Formula & Symmetry & Case & Theory & Remark & Formation energy E$_f$ [eV] \\
\hline
Zn$_6$S$_5$Se & C222 & neutral zinc interstitial, 24-atom cell, from the pure elements & PBEsol+D3 & doubtful: it includes the strain energy of another functional's geometry & 3.0 \\
NbW$_3$Mo$_2$ & P4/mmm & neutral molybdenum vacancy defect, 24-atom cell, from the pure elements & optB88-vdW & doubtful: it includes the strain energy of another functional's geometry & 3.3 \\
Hf2Fe7 & C2/m & neutral O interstitial, 36-atom cell, Hf-rich & vdW-DF-cx & doubtful: it includes the strain energy of another functional's geometry & -3.4 \\
Hf2Zr3Sb3 & P63/mcm & neutral Zr vacancy, 32-atom cell, from the pure elements & HSE06 hybrid DFT & doubtful: it includes the strain energy of another functional's geometry & 1.1 \\